Simulation summary

| Compound | System | Theory | Remark | Log10 of the net rate per site in s⁻¹, ignoring competing reactions (150 °C) | Log10 of the net rate per site in s⁻¹, ignoring competing reactions (250 °C) | Log10 of the net rate per site in s⁻¹, ignoring competing reactions (350 °C) |
|---|---|---|---|---|---|---|
| amorphous SiO₂ with 4.1 OH/nm² | reaction Ru(tmm)(CO)3 → Ru(tmm)(CO)2* + CO (Ru(tmm)(CO)3 = tricarbonyl(trimethylenemethane)ruthenium) at a full inhibitor layer of benzotriazole (bound by benzotriazole + OH* → C6H4N3* + H2O; 2.1 per nm²), lateral cell area 1.45 nm², under 10 Pa of gas | transition-state theory on HSE06-D3(BJ)//r²SCAN+rVV10 | not checked against measurements; an unconfirmed saddle; one patch of a glass that a learned potential made; the slab has a lower form; with estimated vibrations | -19.0 | -15.7 | -13.4 |